compound	case	method	zero-point correction to the activation barrier (from an intermediate) [eV]	vibrational zero-point contribution to the saddle-point energy relative to the reactants at infinite separation [eV]	zero-point correction to the co-adsorption energy of both molecules before reaction [eV]	ZPE correction to the reaction energy from separated reactants to separated products [eV]
α-cristobalite SiO₂(101) with a single-silanol surface concentration of 4.9 × 10¹⁴ cm⁻²	reaction O-H* + BCl3 + H2O → O-BCl2* + HCl + H2O (first ligand exchange), 1.63 nm² cell	r2SCAN+rVV10	-0.09	0.05	0.14	-0.10